Computed values

Compound  Space group  System  Method  Remark  Specific surface energy [J/m2]
Bi2S2Se  Immm  (100) surface, 12.2 Å film  rev-vdW-DF2  doubtful: it includes the strain energy of another functional's geometry  0.4